| Crystal | System | Functional | Remark | (+1/0) charge transition level above the a-In2O3 VBM [eV] | (0/-1) charge transition level above the a-In2O3 VBM [eV] |
|---|---|---|---|---|---|
| substitutional N on an O site with added F near the amorphous HfO2/amorphous In2O3 interface | 0.6 Å into the a-In2O3 from interface 1 | TASK | one site in one model; a metastable level in HSE06; the glass itself may hold the carrier; includes a wider rearrangement of the stack; its depth differs with its charge; the same calculation in HSE06 missed its lab check | 1.32 | 1.04 |